With DD-PBE0 on HSE06 geometries, we obtain for Sr on Ga's site in β-Ga2O3 [C2/m] (charge +1, spin 1, on the Ga site with 6 O at a mean 2.00 Å, about Cs symmetry, nucleus: Ga with 6 O at 1.93 to 2.08 Å, 4.11 Å from the atom with the most spin, mean of 2 alike) (remark: a lower, rearranged state exists) a nuclear quadrupole coupling constant (NQCC) of gallium-69 of 18.9 MHz and a spin density integrated over the atom's Voronoi cell of 0.001 electrons.
With HSE06, we obtain for the Zn-As pair (Zn_Ga–As_N) in wurtzite GaN (charge 0, spin 1/2, about Cs symmetry, nucleus: Ga with 3 N at 1.92 to 1.94 Å and 1 As at 2.28 Å, 2.28 Å from the atom with the most spin, mean of 2 alike) a nuclear quadrupole coupling constant (NQCC) of gallium-69 of 12.4 MHz, an asymmetry of the EFG tensor of 0.62, a spin density integrated over the atom's Voronoi cell of 0.013 electrons, an integrated s spin density inside the atomic PAW sphere of -0.002 electrons, a site-projected net spin of p character (PAW sphere) of 0.002 electrons and a d-orbital spin population in the atom's PAW sphere of 0.006 electrons.
Calculations on the Ga-F pair (Ga_Zr–F_O) in monoclinic ZrO2 [P21/c] (charge +1, spin 1/2, on the O site with 3 Zr at a mean 2.09 Å, about C1 symmetry, nucleus: Ga with 5 O at 1.90 to 2.12 Å, part of the defect, 2.12 Å from the atom with the most spin) with r²SCAN on HSE06 geometries (remark: a lower, rearranged state exists; the sign means little, as η is near 1) yield a nuclear quadrupole coupling constant (NQCC) of gallium-69 of 20.8 MHz.